transition-state theory on r²SCAN+rVV10 (no better than guessing on published processes) run on pair of bare Pt(111) and, as its reference, amorphous SiO2 with 4.1 OH/nm², initial uptake of MoOCl4 with no inhibitor, precursor at 10 Pa (remark: this method missed its lab check on sticking probabilities; first steps on ideal surfaces, not a film's selectivity; one patch of a glass that a learned potential made; the slab has a lower form; this approach missed its lab check on selectivity; uptake on Pt(111) may be too high) finished: log10 of the Pt(111)/SiO2 uptake rate ratio at 250 °C = 1.2, log10 of the Pt(111)/SiO2 uptake rate ratio at 400 °C = 1.8, log10 of the Pt(111)/SiO2 uptake rate ratio at 550 °C = 2.1